When rearranged clean β-Si3N4(0001) + 0.7 adsorbed HF per nm² (1.50 nm² cell) is calculated with r2SCAN+rVV10 (remark: from a provisional projection), the H-N ICOHP (avg.), added H attached to 1 N is -8.60 eV and the ICOBI bond index of the H–N bonds, averaged over added H with N coordination number 1 is 0.85.
We ran r2SCAN+rVV10 on initially bare NbN(100), after adsorbing 5.2 H per nm² (0.78 nm² cell) (remark: a rebuilt layer, which a real surface needn't reach; from a provisional projection) and found that its H-N ICOHP (avg.), added H attached to 1 N is -9.01 eV and its ICOBI bond index of the H–N bonds, averaged over added H with N coordination number 1 is 0.86.